First-principles data

compound; symmetry; case; theory; remark; result
hexagonal tungsten carbide; No. 187; WC-type structure, in hydrostatic tension; r²SCAN; -; "elastic strain energy per atom at an average linear strain of 0.8% 7.3 meV per atom; elastic strain energy per atom at an average linear strain of 2% 44.1 meV per atom; elastic strain energy per atom at an average linear strain of 4% 165.9 meV per atom; elastic strain energy per atom at an average linear strain of 6% 350.5 meV per atom; elastic strain energy per atom at an average linear strain of 8% 585.4 meV per atom; elastic strain energy per atom at an average linear strain of 10% 859.9 meV per atom"
Hf; P63/mmc; in shear on (0001) along [1-100], other stresses relaxed; r²SCAN; -; "E_strain at shear strain γ = 1.4% 0.8 meV per atom; E_strain at shear strain γ = 3.5% 5.3 meV per atom; E_strain at shear strain γ = 7% 20.7 meV per atom; E_strain at shear strain γ = 10.5% 44.6 meV per atom; E_strain at shear strain γ = 12.2% 58.9 meV per atom; E_strain at shear strain γ = 14% 74.2 meV per atom"
hexagonal vanadium disilicide; No. 180; C40 structure, in shear on (0001) along [-12-10], other stresses relaxed; r²SCAN; -; "E_strain at shear strain γ = 19.2% 197.9 meV per atom; E_strain at shear strain γ = 20.1% 213.5 meV per atom; E_strain at shear strain γ = 21% 230.6 meV per atom; E_strain at shear strain γ = 24.5% 264.1 meV per atom"
copper; No. 225; ordered substitutional alloy with P occupying 1/16 of the Cu sites, neutral Cu15P cell of symmetry Im-3m, in tension along [110], other stresses relaxed; r²SCAN; -; E_strain at tensile strain ε = 10% 23.9 meV per atom
NbP; I41md; NbAs-type structure, in shear on (001) along [110], other stresses relaxed; r²SCAN; -; "E_strain at shear strain γ = 21% 218.2 meV per atom; E_strain at shear strain γ = 24.5% 279.1 meV per atom; E_strain at shear strain γ = 28% 336.7 meV per atom"
cubic BeCu; No. 221; in shear on (110) along [1-11], other stresses relaxed; r²SCAN; -; "E_strain at shear strain γ = 17.5% 30.9 meV per atom; E_strain at shear strain γ = 19.2% 35.9 meV per atom"
molybdenum; No. 229; ordered substitutional alloy with Cu occupying 1/16 of the Mo sites, neutral Mo15Cu cell of symmetry Pm-3m, in tension along [100], other stresses relaxed; r²SCAN; -; "E_strain at tensile strain ε = 1% 1.6 meV per atom; E_strain at tensile strain ε = 2.5% 9.8 meV per atom; E_strain at tensile strain ε = 5% 36.7 meV per atom; E_strain at tensile strain ε = 7.5% 77.2 meV per atom; E_strain at tensile strain ε = 10% 127.8 meV per atom; E_strain at tensile strain ε = 11.2% 155.5 meV per atom"
orthorhombic disilicon dinitride oxide; No. 36; sinoite structure, axes c < b < a, in tension along [100], other stresses relaxed; r²SCAN; past the first instability in r2SCAN; "E_strain at tensile strain ε = 30% 831.3 meV per atom; E_strain at tensile strain ε = 31.7% 910.9 meV per atom; E_strain at tensile strain ε = 32.5% 946.7 meV per atom; E_strain at tensile strain ε = 33.1% 975.4 meV per atom"
cubic cobalt aluminide; No. 221; in biaxial tension in (111), equal strains in the plane, free along its normal; r²SCAN; run without spin, though a magnetic state lies lower at the highest stress; "strain energy at 12% biaxial strain 353.8 meV per atom; strain energy at 14% biaxial strain 458.0 meV per atom; strain energy at 16% biaxial strain 568.8 meV per atom; strain energy at 18% biaxial strain 684.1 meV per atom; strain energy at 20% biaxial strain 802.2 meV per atom; strain energy at 22% biaxial strain 921.8 meV per atom"
tetragonal pentamolybdenum trisilicide; No. 140; W5Si3-type structure, in tension along [110], other stresses relaxed; r²SCAN; -; "E_strain at tensile strain ε = 1% 1.6 meV per atom; E_strain at tensile strain ε = 2.5% 9.8 meV per atom; E_strain at tensile strain ε = 5% 36.4 meV per atom; E_strain at tensile strain ε = 7.5% 75.2 meV per atom; E_strain at tensile strain ε = 10% 122.7 meV per atom"
CuI; F-43m; in shear on (111) along [1-10], other stresses relaxed; r²SCAN; -; "E_strain at shear strain γ = 1.4% 0.2 meV per atom; E_strain at shear strain γ = 3.5% 1.2 meV per atom; E_strain at shear strain γ = 7% 4.8 meV per atom; E_strain at shear strain γ = 10.5% 10.7 meV per atom; E_strain at shear strain γ = 14% 18.8 meV per atom; E_strain at shear strain γ = 17.5% 29.0 meV per atom"
WSe2; P63/mmc; 2H polytype, in shear on (0001) along [2-1-10], other stresses relaxed; r²SCAN+rVV10; -; "E_strain at shear strain γ = 1.4% 0.2 meV per atom; E_strain at shear strain γ = 3.5% 1.2 meV per atom; E_strain at shear strain γ = 5.2% 2.5 meV per atom; E_strain at shear strain γ = 6.1% 3.2 meV per atom; E_strain at shear strain γ = 7% 3.9 meV per atom; E_strain at shear strain γ = 7.9% 4.7 meV per atom"